Calculated properties

Task: estimate the r2SCAN+rVV10 result for (001)-oriented polar orthorhombic ZrO2 (space group Pca2_1) between short-circuited (111)-oriented copper electrodes (8 cation planes thick, fcc Cu strained to fit the film, abrupt single-domain model, polarization counted from cubic fluorite, at the interface that the polarization points toward) (remark: not checked against measurements; the film reconstructed here).
Answer: number of contacts per unit area between film O and electrode Cu atoms 5.0 per nm², shortest O(film)–Cu(electrode) distance 2.13 Å, average O(film)–Cu(electrode) contact distance 2.20 Å, number of contacts per unit area between film Zr and electrode Cu atoms 32.5 per nm², shortest Zr(film)–Cu(electrode) distance 2.73 Å and average Zr(film)–Cu(electrode) contact distance 3.17 Å

Q: What does r2SCAN+rVV10 give for a Pca2_1 Hf0.5Zr0.5O2(001) ferroelectric capacitor with Cu(001) electrodes under short-circuit boundary conditions (8 cation planes thick, ordered alloy, fcc Cu strained to fit the film, abrupt single-domain model, polarization counted from cubic fluorite, at the interface that the polarization points away from) (remark: not checked against measurements)?
A: The number of contacts per unit area between film O and electrode Cu atoms is 15.1 per nm², the shortest O(film)–Cu(electrode) distance is 1.97 Å, the average O(film)–Cu(electrode) contact distance is 1.98 Å, the number of contacts per unit area between film Zr and electrode Cu atoms is 7.6 per nm², the shortest Zr(film)–Cu(electrode) distance is 3.04 Å and the average Zr(film)–Cu(electrode) contact distance is 3.05 Å.